Computed values

PET-MAD-S 1.6 (machine-learned potential) gives rhombohedral Au$_{2}$CuIn$_{2}$Sn (R3m, #160) a formation energy from the elements of -0.12 eV/atom. DFT (LDA) predicts that trigonal Ti$_{3}$S$_{2}$Se$_{4}$ (P$\bar{3}$m1, #164) (remark: doubtful: it includes the strain energy of another functional's geometry) has a formation energy from the elements of -1.24 eV/atom. DFT (LDA) gives tetragonal Hf$_{2}$Co$_{4}$AgAu (I4/mmm, #139) (remark: doubtful: it includes the strain energy of another functional's geometry) a formation energy from the elements of -0.24 eV/atom. DFT-r2SCAN gives WBiO4 (Pnc2) a formation energy from the elements of -1.78 eV/atom. PET-OMat-S (machine-learned potential) gives tetragonal PbAg$_{2}$Se$_{2}$ (I4/mmm, #139) a formation energy from the elements of -0.19 eV/atom. vdW-DF3-opt1 gives Hf5BN4 (I4/m) a formation energy from the elements of -1.78 eV/atom. PET-MAD-S 1.6 (machine-learned potential) predicts that tetragonal CaScTaIr$_{2}$ (I$\bar{4}$m2, #119) has a formation energy from the elements of -0.66 eV/atom. WC gives HfTaAlC (P-6m2) (remark: doubtful: it includes the strain energy of another functional's geometry) a formation energy from the elements of -0.67 eV/atom. DFT (LDA) predicts that rhombohedral ScAs$_{3}$Se$_{6}$ (R3m, #160) has a formation energy from the elements of -0.53 eV/atom. DFT-r2SCAN predicts that CsNaSn2O3 (C2) has a formation energy from the elements of -1.50 eV/atom. AM05 gives cubic LiScAuGa (F$\bar{4}$3m, #216) a formation energy from the elements of -0.66 eV/atom. DFT-r2SCAN predicts that tetragonal CuHf$_{2}$Sb$_{3}$ (P$\bar{4}$m2, #115) has a formation energy from the elements of -0.40 eV/atom. r²SCAN+SOC gives monoclinic In$_{5}$N$_{2}$AsSb$_{2}$ (Cm, #8) (remark: doubtful: it includes the strain energy of another functional's geometry) a formation energy from the elements of -0.02 eV/atom. RPA@r²SCAN predicts that BaFe2C2 (I4/mmm) has a formation energy from the elements of 0.01 eV/atom. DFT-r2SCAN gives hexagonal TaMoRh$_{6}$ (P$\bar{6}$m2, #187) a formation energy from the elements of -0.45 eV/atom. DFT-r2SCAN gives Cu2HgPbSe4 (I-42m) a formation energy from the elements of -0.27 eV/atom. SOGGA11 gives trigonal SnGeHfO$_{6}$ (P312, #149) a formation energy from the elements of -1.83 eV/atom. DFT-HSE06 gives tetragonal Ir$_{3}$Ga$_{2}$Al (P4/mmm, #123) a formation energy from the elements of -0.77 eV/atom. DFT-HSE06 predicts that monoclinic Sc$_{6}$Bi$_{3}$TeSe$_{2}$ (C2/m, #12) has a formation energy from the elements of -1.20 eV/atom. SOGGA predicts that rhombohedral Ta$_{2}$W$_{4}$Nb (R$\bar{3}$m, #166) has a formation energy from the elements of -0.07 eV/atom. DFT (LDA) gives Ti2Ag2C (R-3m) a formation energy from the elements of -0.43 eV/atom. vdW-DF3-opt1 gives tetragonal TiNbCN (I$\bar{4}$m2, #119) a formation energy from the elements of -1.28 eV/atom. DFT-HSE06 gives trigonal SrMgCu$_{2}$Zn$_{2}$ (P$\bar{3}$m1, #164) a formation energy from the elements of -0.16 eV/atom. optB88-vdW gives In2Al4AsPSb4 (Cm) (remark: doubtful: it includes the strain energy of another functional's geometry) a formation energy from the elements of -0.21 eV/atom. SevenNet-l3i5 (machine-learned potential) predicts that tetragonal LiSr$_{2}$NSe (P4/mmm, #123) has a formation energy from the elements of -1.09 eV/atom. DFT-r2SCAN predicts that tetragonal ordered Ta$_{0.6}$Nb$_{0.4}$ (I4/mmm, #139) has a formation energy from the elements of 0.01 eV/atom. TM predicts that Ge3S2Se2Te2 (P3m1) (remark: doubtful: it includes the strain energy of another functional's geometry) has a formation energy from the elements of -0.15 eV/atom. DFT-r2SCAN predicts that monoclinic In$_{4}$N$_{3}$Sb (Pm, #6) has a formation energy from the elements of 0.16 eV/atom. DFT-HSE06 predicts that monoclinic MgAu$_{2}$SnSSe$_{3}$ (Cm, #8) has a formation energy from the elements of -0.46 eV/atom. DFT (LDA) predicts that In4P2AsSb (P3m1) has a formation energy from the elements of -0.14 eV/atom. PET-MAD-S 1.6 (machine-learned potential) gives Ge8S3Se4Te (R3m) a formation energy from the elements of -0.15 eV/atom. HSE06+D3(BJ) gives SbSe2 (C2/m) a formation energy from the elements of -0.21 eV/atom.